1. ordered PtSe1.6Te0.4 (space group P-3m1), neutral platinum interstitial (Pt_i), 45-atom simulation cell, with respect to the elemental phases: HSE06+D3(BJ) (remark: doubtful: it includes the strain energy of another functional's geometry) E_f 0.98 eV
2. NiCoMo2 (space group P4/mmm), neutral missing nickel atom (v_Ni), 32-atom simulation cell, with respect to the elemental phases: PET-OMat-S (machine-learned potential) E_f 2.36 eV
3. Sn2PdAu3In3 (space group P3m1), neutral missing indium atom (v_In) (6-fold site), 36-atom simulation cell, with respect to the elemental phases: vdW-DF-C09 (remark: doubtful: it includes the strain energy of another functional's geometry) E_f 1.10 eV
4. Ir5CrMo2 (space group Amm2), neutral antisite chromium on the molybdenum sublattice (Cr_Mo) (next to 2 Cr, 8 Ir and 2 Mo), 32-atom simulation cell, with respect to the elemental phases: hybrid DFT (HSE06) (remark: doubtful: it includes the strain energy of another functional's geometry) E_f 1.62 eV
5. GaIn4NAs4 (space group I-4), neutral antisite indium on the arsenic sublattice (In_As), 30-atom simulation cell, with respect to the elemental phases: r²SCAN+SOC (remark: doubtful: it includes the strain energy of another functional's geometry) E_f 2.46 eV
6. Sc4Ru3In (space group P4/mmm), neutral Sc vacancy, 32-atom cell, from the pure elements: hybrid DFT (HSE06) (remark: doubtful: it includes the strain energy of another functional's geometry) E_f 3.83 eV
7. Ga7AlN5As3 (space group Cm), neutral Ga-on-As antisite (site 1 of 3), 32-atom cell, from the pure elements: hybrid DFT (HSE06) (remark: doubtful: it includes the strain energy of another functional's geometry) E_f 1.47 eV
8. InBi3S6 (space group Cmc21), neutral missing bismuth atom (v_Bi) (site 1 of 2), 40-atom simulation cell, with respect to the elemental phases: DFT-PBEsol E_f 3.75 eV